Computed values

Q: What does r²SCAN give for InZnAgSe3 in Cm?
A: The bulk modulus is 55 GPa.

Q: What does r²SCAN+rVV10 give for CdGeAsP in I212121?
A: The lattice thermal conductivity along a at 300 K by the Boltzmann equation in r2SCAN is 8.37 W/(m K), the lattice thermal conductivity along b at 300 K by the Boltzmann equation in r2SCAN is 8.73 W/(m K), the lattice thermal conductivity along c at 300 K by the Boltzmann equation in r2SCAN is 7.60 W/(m K), the free path beyond which half of the heat is carried at 300 K by the Boltzmann equation in r2SCAN is 226.7 nm, the mean lattice thermal conductivity with one isotope of each element at 300 K by the Boltzmann equation in r2SCAN is 8.39 W/(m K) and the share of the heat-carrying phonons' scattering that is by four-phonon collisions at 300 K by the Boltzmann equation in r2SCAN is 13.5 %.

Task: estimate the r²SCAN result for CoSrF5 in P21/c.
Answer: shear modulus 28 GPa and Young's modulus 73 GPa

Task: estimate the a learned potential, quasi-harmonic to first order, on a structure that the potential relaxed and DFT didn't result for Cr2V3B6 in Cmmm.
Answer: mean linear thermal expansion at 300 K by a learned potential 5.6 10⁻⁶/K, mean linear thermal expansion from 300 to 1000 K by a learned potential 7.3 10⁻⁶/K, mean Grüneisen parameter at 300 K by a learned potential 1.45, thermal pressure coefficient at 300 K by a learned potential 4.60 MPa/K, thermal expansion along a at 300 K by a learned potential 4.6 10⁻⁶/K and thermal expansion along b at 300 K by a learned potential 4.2 10⁻⁶/K

Task: estimate the r²SCAN result for Ga2Mg2SrN4 in Cm.
Answer: energy of formation -0.83 eV per atom

Task: estimate the r²SCAN result for NaMg2F5 in Cmcm.
Answer: theoretical band gap 7.20 eV

Q: What does r²SCANh give for Al2Cu2SeS3 in C2?
A: The electronic permittivity is 5.79, the lowest optical vibration at Γ is 75 cm⁻¹ and the highest vibration at Γ, with the longitudinal shift is 492 cm⁻¹.

Q: What does Boltzmann equation in PET-OMat, on a structure that the potential relaxed and DFT didn't give for Pa3Ba5O12 in P-62m (temperature: 300, grain: 20) (remark: without scattering by electrons or spins; metallic, and in good metals electrons carry most of the heat; the lattice part leaves out scattering by electrons, so may be too high)?
A: The mean lattice thermal conductivity at 300 K by the Boltzmann equation in a learned potential is 2.61 W/(m K), the lattice thermal conductivity in its best direction at 300 K by the Boltzmann equation in a learned potential is 4.57 W/(m K), the lattice thermal conductivity in its worst direction at 300 K by the Boltzmann equation in a learned potential is 1.63 W/(m K), the ratio of the best direction's lattice thermal conductivity to the worst's at 300 K by the Boltzmann equation in a learned potential is 2.81, the mean lattice thermal conductivity with one isotope of each element at 300 K by the Boltzmann equation in a learned potential is 2.61 W/(m K) and the lattice thermal conductivity along a at 300 K by the Boltzmann equation in a learned potential is 1.63 W/(m K).